Computed values

GGA-PBEsol gives a superlattice of alternating (001) layers of perovskite SrZrO3 and BaZrO3 (1 and 1 cation planes in turn, stress-free) (remark: not checked against measurements) an energy relative to 0.5 perovskite SrZrO3 + 0.5 perovskite BaZrO3 of 47.5 meV per formula unit.